crystal, space group, system, theory, remark, A_iso(⁸⁹Y) [MHz], anisotropic ⁸⁹Y hyperfine parameter b (A∥ = a + 2b) [MHz]
cubic yttrium(III) oxide, Ia-3, "O vacancy, charge -1, spin 1/2, about C1 symmetry, nucleus: Y with 5 O at 2.25 to 2.37 Å, with the most spin", DFT-HSE06, "hardly checked against measurements for such a metal; the orbital term is left out, and may be large; the isotropic part lacks core polarization", -26.9, -3.81